First-principles data

According to r2SCAN+SOC, orthorhombic PaRb3Te4 [Cmmm] has a bandgap (r2SCAN, SOC included) of 0.57 eV.

At the r2SCAN+U level, monoclinic BaNi3P4O14 [P21/c] shows a C44 of 51.9 GPa, a C55 of 59.8 GPa, a C66 of 56.8 GPa, a C15 of -5.0 GPa, a C25 of 11.7 GPa and a C35 of 4.0 GPa.